Calculated properties

With r²SCAN ΔSCF on r²SCAN+rVV10 geometries, we obtain for a surface Zr atom (bonded to 6 O and H; 1.3 Å below the adsorbate-free surface's top heavy atom) beside intact adsorbed SiH2I2 on OH-terminated m-ZrO2(-111) (4.5 bridging OH nm⁻²) (adsorption density 0.75 nm⁻²) (remark: its lab check passed, but had no case like this; at best metastable, as a reacted form is lower; a bond of the surface opens; less sure for a transition metal in a compound) a Zr 3d5/2 CLS relative to the substrate component of 0.16 eV, an initial-state contribution to the Zr 3d5/2 core-level shift relative to the substrate peak of 0.26 eV and a Zr 3d5/2 final-state shift vs. the substrate line of -0.10 eV.